DFT results

formula & symmetry & theory & onset of direct absorption at 1 per μm [eV] & computed onset above band gap [eV] & onset of direct absorption at 10 per μm [eV] & direct absorption at 589 nm [per μm] & efficiency of an ideal solar cell 0.5 μm thick by direct absorption [%] \\
\hline
LiTl2VCl5 & Cmc21 & r²SCAN+U+rVV10 shifted to the HSE06 gap & 3.81 & 1.06 & 4.84 & 0.00 & 2.2 \\
ZnS & P3m1, trigonal & r²SCAN shifted to the HSE06 gap & 3.41 & 0.03 & 4.59 & 0.00 & 1.6 \\
post-aragonite SrCO$_3$ & - & r²SCAN shifted to the HSE06 gap & 7.18 & 0.58 & 7.75 & 0.00 & 0.0 \\
RbTl(BF4)2 & R-3m & r²SCAN shifted to the HSE06 gap + SOC & 7.25 & 0.49 & 7.25 & 0.00 & 0.0 \\
Bi$_3$NbO$_7$ & C222$_1$, orthorhombic & r²SCAN shifted to the HSE06 gap & 3.23 & 0.18 & 3.79 & 0.00 & 2.6 \\
C$_{34}$H$_{28}$O$_2$ & P-1, triclinic & r²SCAN+rVV10 shifted to the HSE06 gap & 3.97 & 0.00 & 4.67 & 0.00 & 0.0 \\
Zn$_2$Ti$_3$O$_8$ & R-3m, rhombohedral & r²SCAN shifted to the HSE06 gap & 3.82 & 0.22 & 4.28 & 0.00 & 0.2 \\
Zn$_2$VO$_4$ & C2/m, monoclinic & r²SCAN+U shifted to the HSE06 gap & 2.95 & 0.11 & 4.06 & 0.00 & 4.5 \\